ωB97M-V/SMD//B3LYP-D4 run on aqueous cleavage of the Si-O bond of Si(OSiH3)2(CH3)-OSiH3 (a cluster model of a low-k organosilicate) by water (helped by H2PO4⁻), 3 additional explicit H₂O, etchant at 1 mol L⁻¹, associative reaction path (remark: this method missed its lab check) finished: electronic energy of the entrance-channel complex relative to the separated-reactant asymptote = -33.9 kJ/mol, Eel(TS1, Si-O formation) − Eel(separated reactants) = 10.9 kJ/mol, electronic energy change from the separated reactants to the first intermediate (adduct) = 2.9 kJ/mol, electronic energy change from the isolated reactants to transition state 2 (hydrogen transfer) = 20.3 kJ/mol, ΔE_elec of INT2 (adduct) vs. separated reactants = 14.8 kJ/mol, electronic energy of TS3 (Si–O bond cleavage and H transfer) relative to separated reactants = 24.0 kJ/mol
transition-state theory on optB88-vdW//r2SCAN+rVV10 run on bare W(110) surface, Mo(CO)6 adsorbed on a full inhibitor layer of bis(dimethylamino)dimethylsilane (bound by SiMe2(NMe2)2 → SiC4H12N* + C2H6N*; 1.3 per nm²), supercell area 1.48 nm², p_gas = 10 Pa (remark: not checked against measurements; it binds more strongly between the inhibitors; with estimated vibrations) finished: log10 of the equilibrium site occupancy (fraction of sites) by the intact molecule at 250 °C, neglecting reactions = -8.1
HSE06 at r2SCAN's lattice run on ordered Hf0.5Zr0.5O2 (space group Pc, no. 7), H-Mg pair (H_i–Mg_Hf), polar orthorhombic phase, alternating Hf and Zr (001) layers, charge state -1, C1 symmetry finished: hydrogen–oxygen bond distance in the defect center = 0.966 Å, d(H···O) from the defect H to the closest acceptor it faces = 2.067 Å
RPBE run on CoSi2 (space group Fm-3m, no. 225), Si-site Mn (remark: not checked against measurements; it's magnetic in only some functionals) finished: formation energy relative to the most stable Mn site in the extreme Co-rich limit, where a native defect has zero formation energy = 1.01 eV, formation energy relative to the most stable Mn site in the extreme Si-rich limit, where a native defect has zero formation energy = 1.46 eV, relative formation energy of Mn (most stable site = 0) at chemical potentials midway between the two limits = 1.24 eV